First-principles data

[r2SCAN meta-GGA] amorphous InGaZnO4 generated with a cooling rate of 3 K/ps, Ga atom (bonded to 5 O; to 4 O without the defect; 3.60 Å from the defect) at an O vacancy (charge 0; the missing O was bonded to 2 Ga and 1 Zn; nearest metals Zn at 1.4 Å, Ga at 1.6 Å, Ga at 2.6 Å, Ga at 3.2 Å and Zn at 3.5 Å) (remark: such values missed their lab check; a learned potential made the glass): ⁷¹Ga quadrupolar coupling constant C_Q = 18.8 MHz, electric-field-gradient (EFG) asymmetry η = 0.73